With LDA, we obtain for Al₄Co₃Ni₃Ta₂ (#139) (remark: doubtful: it includes the strain energy of another functional's geometry) a TaCo₃Al₂–TaNi₃Al₂ mixing energy (P4/mmm endmembers as reference) of 8.771 meV atom⁻¹.